Calculated properties

Crystal  Case  Theory  net Hirshfeld charge on each CH2 fragment [e]  Lowest integrated Hirshfeld spin density on a single CH3 group  Maximum Hirshfeld spin population on a single CH3 group  Lowest Hirshfeld spin population on one C atom that bears no H  Highest Hirshfeld spin population on one C atom that bears no H  Lowest integrated Hirshfeld spin density on a single CH group
gaseous α-terpinene⁺  doublet, cation of: 1-isopropyl-4-methyl-1,3-cyclohexadiene  ωB97X-D3(BJ)  0.12  0.01  0.06  0.25  0.26  0.02